Computed values

With DFT (r2SCAN), we obtain for the barium strontium niobium oxide BaSr2Nb2O8 (space group R3m, rhombohedral) (remark: doubtful: the cell and its end members may not have kept one structure) a mixing enthalpy with respect to R-3m Ba3Nb2O8 and R-3m Sr3Nb2O8 of 17.54 meV atom⁻¹. With DFT (r2SCAN), we obtain for the (010) surface of Cs3IrF6 (space group C2/m) (9.6 Å film) an ionization potential (IP) of 3.86 eV. Calculations on a neutral Pt vacancy (VPt) in Co2Pt3Ni intermetallic (space group P-3, trigonal) (36-atom supercell, elemental reference states) with hybrid DFT (HSE06) (remark: doubtful: it includes the strain energy of another functional's geometry) yield a defect formation enthalpy ΔHf of 0.68 eV. With hybrid DFT (HSE06), we obtain for the lead cadmium sulfide Pb4CdS5 (space group I4, tetragonal) a calculated maximum gap around the Fermi energy of 1.508 eV and a calculated E_LUMO − E_HOMO of 1.508 eV. Calculations on a Bi atom occupying an As lattice site (BiAs) in Th3P4-type Pa3As4 (substituted fraction x = 1/16) with rMS-RPBEl (remark: doubtful: it includes the strain energy of another functional's geometry) yield a substitution energy E_sub of 1.99 eV. With PBEsol+DMFT, we obtain for the (110) surface plane of Co4Pt5Zn intermetallic (space group P4/mmm, tetragonal) (t_film = 3.8 Å) a long-time d-shell moment in the paramagnet (maximum over sites) of 1.898 μ_B and a largest unscreened (instantaneous) d-shell local moment of 2.014 μ_B. With hybrid DFT (HSE06), we obtain for a neutral P vacancy (site 2 of 2) in MgMn2P2O8F2 (space group P1) (30-atom cell, from the pure elements) (remark: doubtful) a defect formation enthalpy ΔHf of 12.29 eV. Calculations on a Hf atom occupying a Zr lattice site (HfZr) (site 1 of 2) in Zr3Ir2NiZnAl2 (space group Cm, monoclinic) (substituted fraction x = 1/9) with hybrid DFT (HSE06) yield an electronic density of states near the Fermi level (within about 0.4 eV) of 0.447 states/eV per atom. With hybrid DFT (HSE06), we obtain for the yttrium zirconium nitride YZrN2 (space group P4/mmm, tetragonal) a calculated VBM–CBM gap of 0.00 eV. With DFT (LDA), we obtain for an I atom occupying a Se lattice site (ISe) (site 2 of 2) in Zn4SSeTe2 (space group R3m, rhombohedral) (substituted fraction x = 1/6) (remark: doubtful: it includes the strain energy of another functional's geometry) a substitution energy E_sub of 1.37 eV. With DFT (PBEsol), we obtain for AlPt13Pd2 intermetallic (space group Amm2, orthorhombic) (dopants on nearby sites) an electronic density of states near the Fermi level (within about 0.4 eV) of 1.218 states/eV per atom and a binding energy Eb of the defect pair (negative for attraction) of 0.144 eV. With r²SCAN+rVV10, we obtain for a Si atom occupying a Ga lattice site (SiGa) (next to 1 P and 3 Sb) in Ga8P3As2Sb3 (space group P3m1, trigonal) (substituted fraction x = 1/24) a substitution energy E_sub of 1.19 eV. Calculations on the neutral Ir self-interstitial (Ir_i) in strontium nickel iridium oxide Sr3NiIrO6 (space group R-3c, rhombohedral) (44-atom supercell) with DFT (r2SCAN) yield a largest atomic shift in the host crystal of 1.445 Å. Calculations on a (111)-oriented L12 CrPt3 surface (space group Pm-3m, cubic) (t_film = 8.9 Å) with MVS yield a magnetic moment of 1.14 μB per atom. With DFT (r2SCAN), we obtain for a neutral In-on-Se antisite (3-fold site) in In5Se8 (space group I-4m2) (26-atom cell, Se-rich) a defect formation enthalpy ΔHf of 0.88 eV. With WC, we obtain for a neutral Hf vacancy (VHf) (next to 5 S and 1 Se) in a sheet of Hf3S3Se2Te (27-atom supercell, elemental reference states) (remark: doubtful: it includes the strain energy of another functional's geometry) a defect formation enthalpy ΔHf of 6.35 eV. With r²SCAN+rVV10, we obtain for Nb2Co3Ir3 intermetallic (space group Fmmm, orthorhombic) a V/N of 13.3 Å³ per atom. With DFT (r2SCAN), we obtain for a (010)-oriented marcasite-type osmium ditelluride surface (t_film = 9.6 Å) an E_surf of 1.16 J/m^2. Calculations on the (110) surface plane of V4Mo5 intermetallic (space group I4/mmm, tetragonal) (t_film = 6.5 Å) with hybrid DFT (HSE06) yield a work function of 4.79 eV. With DFT (PBEsol), we obtain for a film, in (110) orientation, of Au2Al intermetallic (~8 Å thick) (remark: doubtful) a work function of 4.73 eV. With hybrid DFT (HSE06), we obtain for a neutral Zr vacancy (VZr) (3-fold site) in zirconium indium nitride Zr4InN2 (space group Cmcm, orthorhombic) (28-atom supercell) an electronic density of states near the Fermi level (within about 0.4 eV) of 0.309 states/eV per atom. With hybrid DFT (HSE06), we obtain for Ru4Cu3Al7 intermetallic (space group P4/mmm, tetragonal) a stiffness matrix element C33 of 286.0 GPa, a stiffness matrix element C44 of 107.2 GPa and a Poisson's ratio (Voigt–Reuss–Hill average) of 0.249. Calculations on a film, in (010) orientation, of V3WRu2 intermetallic (around 13 Å thick, {110} surface in the parent cubic setting, substitutional Co on the outermost Ru sites) with hybrid DFT (HSE06) yield a calculated VBM–CBM gap of 0.00 eV. Calculations on the (11-20) surface of K2AgCoH6 (space group P-3m1) (8.4 Å film) with hybrid DFT (HSE06) yield a CBM depth below vacuum of 1.88 eV.